Simulation summary

At the r2SCAN+rVV10 level, a surface W atom (bonded to 10 W, and to Cl of the adsorbate; level with the adsorbate-free surface's top heavy atom; one of 7 alike) beside reacted WCl6 (split into Cl4W (on W) and 2 × Cl (on W)) on bare W(110) (coverage 0.88 per nm²) (remark: other products may be lower) shows a shortest bond length W-W of 2.64 Å, a longest bond length W-W of 3.24 Å and a bond length W-Cl (to the adsorbate) of 2.49 Å.